r²SCAN run on ZrTa2B4 [#71] finished: smallest boron–boron separation d_min = 1.86 Å, Ta–B nearest-neighbor distance = 2.40 Å, Zr–B nearest-neighbor distance = 2.49 Å
r²SCAN run on Zr6In2Al [P-62m] finished: cell volume per atom = 23 Å^3/atom
r2SCAN+rVV10 run on UOICl [#160] finished: unsigned quadrupole coupling constant (QCC) of I = 243 MHz, highest zero-field quadrupole resonance frequency of the I nuclei = 72.0 MHz, electric field gradient V_zz at Cl = 3.01 ×10²¹ V/m², (V_xx − V_yy)/V_zz at the Cl site = 0.14, unsigned quadrupole coupling constant (QCC) of Cl = 5.95 MHz, highest zero-field quadrupole resonance frequency of the Cl nuclei = 2.98 MHz
r2SCAN+rVV10 run on C12H12DyNaO12 [#20] finished: mean net atomic charge of Na from Bader analysis = 0.91 e, mean net atomic charge of Dy from Bader analysis = 2.30 e, mean net atomic charge of H from Bader analysis = 0.36 e, mean net atomic charge of C from Bader analysis = 0.64 e, mean net atomic charge of O from Bader analysis = -1.27 e
r²SCAN run on RuPt2Sn4 [#166] finished: Ru 4d orbital occupancy per atom = 7.6, centroid of the occupied Ru 4d PDOS (E_F = 0) = -1.80 eV, Pt 5d orbital occupancy per atom = 9.0, centroid of the occupied Pt 5d PDOS (E_F = 0) = -3.82 eV, Sn 5s orbital occupancy per atom = 1.4, centroid of the occupied Sn 5s PDOS (E_F = 0) = -7.52 eV
r2SCAN+rVV10 run on C2H4K2N8O2 [#14] finished: K 3p orbital occupancy per atom = 6.0, normalized first moment of the occupied K 3p projected density of states about the VBM = -11.31 eV, C 2p orbital occupancy per atom = 2.5, normalized first moment of the occupied C 2p projected density of states about the VBM = -5.83 eV, O 2p orbital occupancy per atom = 5.1, normalized first moment of the occupied O 2p projected density of states about the VBM = -3.17 eV
r2SCAN+rVV10 shifted to the HSE06 gap run on C12H4N2S2 [P-1] finished: theoretical onset energy in excess of the band gap E_g = 0.09 eV, energy at which direct absorption first reaches 10 per micrometre = 2.66 eV, α_dir(589 nm) = 0.85 per μm, limiting efficiency of a 0.5-micrometre-thick solar cell based on the direct absorption spectrum = 19.3 %
r²SCAN run on NaBi(SO4)2 [#11] finished: energy above hull (E_hull) = 0.0 meV/atom, cohesion energy = 4.31 eV per atom, density ρ = 4.44 g/cc, spin-orbit-corrected formation energy per atom = -1.593 eV per atom
r²SCAN run on Ti4PdAl [#123] finished: hyperbolic window width = 0.00 eV, ⟨ε_2^inter⟩ (800–2500 nm) = 36
r²SCAN run on Ti3N2S [#194] (remark: metallic, and in good metals electrons carry most of the heat) finished: ratio of bulk modulus to shear modulus = 1.43, longitudinal sound velocity = 9.26 km/s, S-wave velocity V_S = 5.57 km/s, average sound speed v_avg = 6.16 km/s, θ_D = 822 K, minimum lattice contribution to the thermal conductivity = 2.3 W/mK
r2SCAN+rVV10 run on InTiTe2 [R3m] finished: centroid of the occupied Te 5s PDOS (E_F = 0) = -11.75 eV, Te 5p orbital occupancy per atom = 4.5, centroid of the occupied Te 5p PDOS (E_F = 0) = -3.34 eV
r²SCAN run on ordered CuIn0.5Ga0.5Se2 [#82] finished: Cu 3d orbital occupancy per atom = 9.8, normalized first moment of the occupied Cu 3d projected density of states about the VBM = -1.80 eV, In 5s orbital occupancy per atom = 1.1, normalized first moment of the occupied In 5s projected density of states about the VBM = -6.66 eV, In 5p orbital occupancy per atom = 1.5, Ga 4s orbital occupancy per atom = 1.1
r2SCAN+rVV10 run on Gd[B(OH)4](SO4)·2H2O [#11] finished: H–O nearest-neighbor distance = 0.97 Å, B–O nearest-neighbor distance = 1.46 Å, S–O nearest-neighbor distance = 1.46 Å, Gd–O nearest-neighbor distance = 2.36 Å
r2SCAN+rVV10 run on TiSn2Se6 [#12] finished: conduction-band mass along the layers = 0.78 m₀, electron DOS effective mass = 3.4 m₀, electron effective density of states (Nc) at 300 K = 1.6e+20 cm⁻³, spacing of the two lowest CBs = 0.49 eV, effective mass of holes = 0.44 m₀, in-plane hole effective mass = 0.35 m₀
r²SCAN run on AgAu6Zn3 [P21/m] finished: resistivity–mean free path product along the worst axis = 12.7 ×10⁻¹⁶ Ω m²
r²SCAN run on Zr6SnSb [#38] finished: Zr 4d PDOS at E_F (states/eV/Zr atom) = 0.75, Sn 5s PDOS at E_F (states/eV/Sn atom) = 0.017, Sn 5p PDOS at E_F (states/eV/Sn atom) = 0.22, Sb 5s PDOS at E_F (states/eV/Sb atom) = 0.019, Sb 5p PDOS at E_F (states/eV/Sb atom) = 0.14